Computed values

[HSE06] thortveitite-type Co2P2O7, (110) facet, 5.0 Å slab: magnetic moment = 0.55 Bohr magnetons per atom
[r2SCAN] HgZnSe2 (I-42d), (110) facet, 4.2 Å slab: surface energy σ = 0.24 J/m2
[PBEsol] Eu2PBr (R-3m), (10-10) surface, 3.6 Å film: magnetic moment = 3.46 Bohr magnetons per atom
[PBEsol] YCo2SiP (I4mm), S at the P position, 1 out of 5: DOS within ~0.4 eV of E_F = 0.645 states/eV per atom, spin polarisation in the vicinity of the Fermi level = 12.68 %, net spin magnetic moment per cell = 3.617 μ_B, maximum atom-resolved spin moment = 0.415 μ_B